Calculated properties

[transition-state theory on optB88-vdW//r2SCAN+rVV10 (no better than guessing on published processes)] (2×1)-reconstructed Ge(100) with each dimer atom capped by a single H compared with amorphous SiO₂ bearing 4.1 OH/nm², initial uptake of tricarbonyl(trimethylenemethane)ruthenium with no inhibitor, p_precursor = 10 Pa (remark: r2SCAN+rVV10 missed its lab check on sticking probabilities; first steps on ideal surfaces, not a film's selectivity; one patch of a glass that a learned potential made; the reference surface relaxed to a lower form; the slab has a lower form; this approach missed its lab check on selectivity): base-10 logarithm of the ratio of uptake rates on H-passivated Ge versus SiO₂ at 150 °C = -8.5